Calculated properties

formula	system	theory	remark	shortest bond length Al-O [Å]	longest bond length Al-O [Å]	bond length Al-O (to the adsorbate) [Å]
hydroxylated α-Al2O3(0001), with 5.1 terminal OH and 5.1 bridging OH per nm²	surface Al atom (bonded to 4 O, and to O of the adsorbate; 1.6 Å below the adsorbate-free surface's top heavy atom) beside intact adsorbed MeOH, coverage 0.73 per nm²	r²SCAN+rVV10	a bond of the surface opens	1.73	1.93	1.97